Calculated properties

compound, symmetry, case, theory, remark, result
amorphous In-Ga-Zn oxide (In:Ga:Zn = 1:2:1), -, "O atom (bonded to 3 In and 1 Zn; 3.48 Å from the defect) at an O vacancy (charge +2; the missing O was bonded to 1 In and 2 Zn; nearest metals Zn at 2.0 Å, In at 2.0 Å, Zn at 2.1 Å, Ga at 3.5 Å and In at 3.7 Å)", r²SCAN, "not checked against measurements; a learned potential made the glass; includes a lasting rearrangement of the glass; without the cell's charged background, about 0.2 eV higher per unit of positive charge; with the core hole its sign may differ", "initial-state O 1s binding energy relative to the average for oxygen in the defect-free film 0.23 eV; initial-state contribution to the O 1s binding energy shift, referenced to the same atom with no defect present -0.06 eV"
α-cristobalite SiO2(101) with 4.9 single silanols per nm², -, "band of the rock of CH3 bonded to N (mixed with the antisymmetric N-C stretch of CH3 bonded to N; bend of OH bonded to Si; the 2nd highest in wavenumber of 3 such; 10 modes per cell) at the reacting site after the step O-SiMe3* + Sn(NMe2)4 → O-Sn(NMe2)3* + SiMe3(NMe2) (earlier: SiMe3(NMe2) binds at O-H and loses NMe2 as HNMe2), 1.6 nm² cell", r2SCAN+rVV10, such values missed their lab check in r2SCAN+rVV10; the product may have lower forms, harmonic freq. (intensity-weighted avg.) 1115 cm-1; harmonic vibrational frequency upon H-to-D isotopic substitution 867 cm-1
non-crystalline In-Ga oxide of metal composition In:Ga = 1:5, -, "14 O atoms (those within 4 Å of the defect) at an O vacancy (charge 0; the missing O was bonded to 1 In and 2 Ga; nearest metals Ga at 1.6 Å, Ga at 2.1 Å, In at 2.2 Å, Ga at 3.0 Å and Ga at 3.3 Å)", r²SCAN, not checked against measurements; a learned potential made the glass, average initial-state O 1s BE shift vs. the same atoms in the defect-free cell -0.01 eV
zinc-blende InP, -, "Ga substituting for P, charge +3, spin 1/2, about Cs symmetry, nucleus: In with 3 P at 2.51 to 2.56 Å and 1 Ga at 2.78 Å, 2.78 Å from the atom with the most spin, mean of 2 alike", PBEsol on HSE06 geometries, this charge is never the stable one; the isotropic part lacks core polarization, ¹¹⁵In isotropic hyperfine constant 306 MHz; b(¹¹⁵In) (A∥ = a + 2b) 57.0 MHz
amorphous In-Ga-Zn oxide (In:Ga:Zn = 1:1:2), -, "In atom (with a share of the trapped electrons; neighbours O at 2.11 and 2.16 Å; nearest metal Ga at 3.18 Å; 2.97 Å from the defect) at interstitial H (charge -1; as a hydroxyl; nearest metals Ga at 2.3 Å, Zn at 2.4 Å, In at 3.0 Å, Ga at 3.1 Å and In at 3.1 Å)", HSE06 ΔSCF on r2SCAN geometries, "not checked against measurements; a learned potential made the glass; it may ionize in a larger cell; metals trap two of the electrons, and in HSE06 such forms are almost never as stable as charge +1; without the cell's charged background, about 0.2 eV higher per unit of positive charge", ΔBE(In 3d) relative to the In mean in the defect-free film -0.88 eV
rs-AlN with 8.33 cation% Sr and 8.33 cation% Sn, -, "σ = 0, single SQS configuration, Al40Sr4Sn4N48", r2SCAN+rVV10, not checked against measurements, cell length a 4.229 angstrom
bare Ta(110) surface, -, "ordered monolayer of the carboxylic acid C13H23F3O2 (R-COOH → RCOO* + ½ H2, R = 12,12,12-trifluorododecyl), grafting density 3.26 molecules/nm², 1 per simulation cell", optB88-vdW on rev-vdW-DF2 geometries, "not checked against measurements; a carboxylate has bent over, and binds through its carbon too", SAM formation energy per molecule vs the unfunctionalized surface and gas-phase precursor (negative if exothermic) -5.16 eV
unpassivated CaO(100) surface, -, "reaction Ca(HCOO)2* + 2 H* (on O) → Ca vacancy holding 2 H + Ca(HCOO)2(g) at a top Ca atom (originally bonded to 5 O), in-plane supercell area: 1.37 nm2", RPBE//r2SCAN+rVV10, not checked against measurements; a state may be metastable, desorption energy of the volatile etch product 2.20 eV
4H-SiC, -, "Nb substituting for Si, 4H polytype, charge -1, spin 1, on the quasi-cubic site of Si, about C3v symmetry, nucleus: C with 3 Si at 1.85 Å and 1 Nb at 2.23 Å, 2.23 Å from the atom with the most spin", r2SCAN on HSE06 geometries, in a test radical the isotropic part was over 25% off the all-electron value, "¹³C isotropic hyperfine parameter a_iso -8.61 MHz; dipolar part of the ¹³C hyperfine interaction, (A∥ − A_iso)/2 0.02 MHz"
cubic C, #227, "complex formed by substitutional Be and substitutional N, charge +1, spin 1, about C3v symmetry, nucleus: C with 4 C at 1.51 to 1.55 Å, 1.51 Å from the atom with the most spin, mean of 6 alike", HSE, -, "¹³C isotropic hyperfine parameter a_iso -1.42 MHz; dipolar part of the ¹³C hyperfine interaction, (A∥ − A_iso)/2 2.09 MHz; Voronoi atomic spin population ρ 0.026 electrons; atomic p spin population ρp (PAW sphere) 0.017 electrons"
isolated Rh atom dissolved in a-SiOₓ of composition x = 1.5, -, "charge state +3, EF at midgap, averaged over the lowest-energy site of each cell", PBEsol on r2SCAN geometries, not checked against measurements; the glass is a bond-switching model; the glass settled further in some cells, solution energy with bulk rhodium as the reference state 6.77 eV; solution energy referenced to the isolated Rh atom 0.10 eV
non-crystalline Ga-Zn oxide of metal composition Ga:Zn = 1:5, -, "Zn atom (bonded to 4 O; 3.89 Å from the defect) at an O vacancy holding two H (charge 0; as two H on metals; the missing O was bonded to 2 Ga and 1 Zn; nearest metals Ga at 1.8 Å, Zn at 2.0 Å, Ga at 2.8 Å, Zn at 3.2 Å and Zn at 3.3 Å)", r²SCAN, such values missed their lab check; a learned potential made the glass; includes a lasting rearrangement of the glass, C_Q (e²qQ/h) of ⁶⁷Zn 23.4 MHz; quadrupole asymmetry parameter η 0.28